Computed values

Q: What does DFT (r2SCAN) give for Sr5Al9 (R-3m, #166)?
A: The F_vib including zero-point energy at 50 K is 31 meV atom⁻¹, the F_vib including zero-point energy at 100 K is 28 meV atom⁻¹, the F_vib including zero-point energy at 200 K is 9 meV atom⁻¹, the F_vib including zero-point energy at 298 K is -20 meV atom⁻¹, the F_vib including zero-point energy at 600 K is -152 meV atom⁻¹ and the F_vib including zero-point energy at 1000 K is -387 meV atom⁻¹.

Task: estimate the DFT (r2SCAN) result for Cu2(AsO4)Cl (P21/m, #11).
Answer: F_vib including zero-point energy at 50 K 62 meV atom⁻¹, F_vib including zero-point energy at 100 K 60 meV atom⁻¹, F_vib including zero-point energy at 200 K 49 meV atom⁻¹, F_vib including zero-point energy at 298 K 29 meV atom⁻¹, F_vib including zero-point energy at 600 K -68 meV atom⁻¹ and F_vib including zero-point energy at 1000 K -253 meV atom⁻¹

Q: What does DFT (r2SCAN) give for BaHfGe2O7 (C2, #5)?
A: The F_vib including zero-point energy at 50 K is 68 meV atom⁻¹, the F_vib including zero-point energy at 100 K is 66 meV atom⁻¹, the F_vib including zero-point energy at 200 K is 55 meV atom⁻¹, the F_vib including zero-point energy at 298 K is 37 meV atom⁻¹, the F_vib including zero-point energy at 600 K is -53 meV atom⁻¹ and the F_vib including zero-point energy at 1000 K is -228 meV atom⁻¹.

Q: What does DFT (r2SCAN) give for BaCa2AgF8 (P-1, #2)?
A: The F_vib including zero-point energy at 50 K is 41 meV atom⁻¹, the F_vib including zero-point energy at 100 K is 38 meV atom⁻¹, the F_vib including zero-point energy at 200 K is 23 meV atom⁻¹, the F_vib including zero-point energy at 298 K is -1 meV atom⁻¹, the F_vib including zero-point energy at 600 K is -118 meV atom⁻¹ and the F_vib including zero-point energy at 1000 K is -330 meV atom⁻¹.